Formula & Case & Theory & Remark & Clamped-ion permittivity ε∞,a & Relative permittivity at optical frequencies for E ∥ b & ε∞ along c \\
\hline
rutile TiO2 with 2 Lu for Ti and 1 O vacancy in 16 formula units & lowest arrangement found, stress-free, space group P1, the ideal rutile cell's axes a ≤ b & DFT (LDA) & the same calculation in PBEsol on the r2SCAN+rVV10 structure missed its lab check; the rutile cell can't hold a distortion that may lower it & 6.38 & 6.35 & 7.33 \\
rutile TiO2 with 2 Al for Ti and 1 O vacancy in 8 formula units & lowest arrangement found, (110) film clamped to the lattice of IrO2, space group Cm, the ideal rutile cell's axes a ≤ b & DFT-PBEsol & the same calculation in PBEsol on the r2SCAN+rVV10 structure missed its lab check & 5.65 & 5.65 & 6.04 \\
rutile TiO2 with 1 Bi for Ti and 1 interstitial H in 8 formula units & lowest arrangement found, stress-free, space group P1, the ideal rutile cell's axes a ≤ b & DFT-PBEsol & the same calculation in PBEsol on the r2SCAN+rVV10 structure missed its lab check & 6.36 & 6.47 & 7.58 \\
superlattice built from repeated rutile TiO2/SiO2 (110) bilayers & 1 and 1 cation planes in turn, stress-free, space group Pmm2, the ideal rutile cell's axes a ≤ b & PBEsol on r²SCAN+rVV10 geometries & this method missed its lab check & 5.39 & 5.39 & 6.28 \\
(110)-oriented SrTiO3/LaAlO3 perovskite superlattice & 1 and 1 cation planes in turn, stress-free, space group Pmma, pseudocubic axes a ≤ b & DFT-PBEsol & the same calculation in PBEsol on the r2SCAN+rVV10 structure missed its lab check; its symmetry isn't settled & 5.23 & 5.23 & 5.34 \\
rutile-type TiO2 & coherent (001) epilayer on RuO2, P42/mnm symmetry, axes referred to the ideal rutile cell, a ≤ b & DFT (LDA) & the same calculation in PBEsol on the r2SCAN+rVV10 structure missed its lab check & 7.70 & 7.70 & 8.69 \\
perovskite BaTiO3 with 1 Hf for Ti in 8 formula units & stress-free, space group R3m, pseudocubic axes a ≤ b ≤ c & DFT (LDA) & the same calculation in PBEsol on the r2SCAN+rVV10 structure missed its lab check & 5.92 & 5.92 & 5.92 \\
Sc-doped rutile TiO2 with 2 Sc replacing Ti and 1 O vacancy per 8 formula units & lowest-energy configuration found, (110) film epitaxially strained to MoO2, space group Cm, axes of the ideal rutile cell with a ≤ b & DFT (LDA) & the same calculation in PBEsol on the r2SCAN+rVV10 structure missed its lab check; for one orientation of the dopants & 5.25 & 5.20 & 6.09 \\
anatase phase of TiO2 & pseudomorphic (101) layer, biaxial strain ε∥ = +1%, C2/m, indexed on the ideal anatase cell & PBEsol on r²SCAN+rVV10 geometries & this method missed its lab check & 6.97 & 6.77 & 6.30 \\
anatase TiO2 supercell of 8 formula units with 1 Ba substituting for Ti and 2 F for O & lowest-energy configuration in the search, zero-stress geometry, symmetry P-42m, a ≤ b along the parent anatase axes & DFT-PBEsol & the same calculation in PBEsol on the r2SCAN+rVV10 structure missed its lab check & 5.58 & 5.58 & 5.39 \\
anatase TiO2 with 1 Sn for Ti in 8 formula units & (001) film at -2% biaxial strain, space group P-42m, the ideal anatase cell's axes a ≤ b & PBEsol on r²SCAN+rVV10 geometries & this method missed its lab check; its symmetry isn't settled & 6.33 & 6.33 & 5.81 \\
anatase TiO2 with 1 Ba for Ti and 2 interstitial H in 8 formula units & lowest arrangement found, stress-free, space group Cm, the ideal anatase cell's axes a ≤ b & PBEsol on r²SCAN+rVV10 geometries & this method missed its lab check & 5.83 & 5.86 & 5.55 \\
rutile-type TiO2 with 2 substitutional Sr on the Ti sublattice and 2 vacancies on the O sublattice per 8-formula-unit cell & energetically most favorable arrangement found, stress-free (P1), referred to the ideal rutile cell with a ≤ b & DFT (LDA) & the same calculation in PBEsol on the r2SCAN+rVV10 structure missed its lab check; the rutile cell is probably only metastable; the rutile cell is partly reconstructed; functionals give different forms of the rutile cell & 4.70 & 5.05 & 5.21 \\
RP Ba3Ti2O7 & (001) film at +2% biaxial strain, space group Fmm2, the ideal Ruddlesden-Popper cell's axes a ≤ b & DFT-PBEsol & the same calculation in PBEsol on the r2SCAN+rVV10 structure missed its lab check & 5.19 & 5.19 & 5.34 \\
(Ga + Cl)-doped rutile TiO2 (8-f.u. cell, 2 Ti replaced with Ga, 2 O replaced with Cl) & lowest-energy config. found, stress = 0, SG Cm, ideal rutile axes, a ≤ b & PBEsol on r²SCAN+rVV10 geometries & this method missed its lab check & 5.52 & 5.52 & 6.64 \\
Sc/W co-substituted anatase TiO2 with 2 Sc and 1 W on the Ti sublattice per 16 f.u. & lowest-energy configuration in the search, zero-stress geometry, symmetry P-4m2, a ≤ b along the parent anatase axes & PBEsol on r²SCAN+rVV10 geometries & this method missed its lab check; functionals give different space groups & 6.44 & 6.44 & 5.85 \\
RP Ba2ZrO4 & (001) film at -2% biaxial strain, space group Cmce, the ideal Ruddlesden-Popper cell's axes a ≤ b & DFT (LDA) & the same calculation in PBEsol on the r2SCAN+rVV10 structure missed its lab check & 4.56 & 4.56 & 4.64 \\
SrTiO3 with the perovskite structure & I4cm phase in a (001) film epitaxially constrained to the CaRuO3 lattice, pseudocubic setting with a ≤ b & DFT-PBEsol & the same calculation in PBEsol on the r2SCAN+rVV10 structure missed its lab check & 6.21 & 6.21 & 5.71 \\
Ruddlesden-Popper Ca2ZrO4 & (001) film at -2% biaxial strain, space group Pbca, the ideal Ruddlesden-Popper cell's axes a ≤ b & PBEsol on r²SCAN+rVV10 geometries & this method missed its lab check & 4.22 & 4.22 & 4.13 \\
(Y + Cl)-doped rutile TiO2 (8-f.u. cell, 1 Ti replaced with Y, 1 O replaced with Cl) & lowest-energy config. found, stress = 0, SG Cm, ideal rutile axes, a ≤ b & PBEsol on r²SCAN+rVV10 geometries & this method missed its lab check; its symmetry isn't settled & 6.01 & 6.01 & 6.75 \\
perovskite cell of 4 SrTiO3 units with 3 of its strontium atoms replaced by barium & lowest arrangement found, (001) film at -3% biaxial strain, space group P4mm, pseudocubic axes a ≤ b & PBEsol on r²SCAN+rVV10 geometries & this method missed its lab check; for one orientation of the dopants & 6.19 & 6.19 & 5.24 \\
perovskite cell of 4 SrTiO3 units with 1 of its strontium atoms replaced by barium & (110) film at -2% biaxial strain, space group Pmm2, pseudocubic axes a ≤ b & DFT-PBEsol & the same calculation in PBEsol on the r2SCAN+rVV10 structure missed its lab check; for one orientation of the dopants & 6.11 & 6.11 & 6.35 \\
4-formula-unit perovskite SrTiO3 cell containing 1 In in place of Ti and 1 H on interstitial sites & zero-stress geometry in P1, lowest-energy atomic arrangement found, axes chosen so that apc ≤ bpc ≤ cpc & PBEsol on r²SCAN+rVV10 geometries & this method missed its lab check & 5.43 & 5.08 & 5.07 \\
LaScO3 with the perovskite structure & pseudomorphic (111) layer, equibiaxial strain -2%, crystal symmetry P21/c, pseudocubic axis convention a ≤ b ≤ c & DFT-PBEsol & the same calculation in PBEsol on the r2SCAN+rVV10 structure missed its lab check & 4.99 & 5.15 & 5.15 \\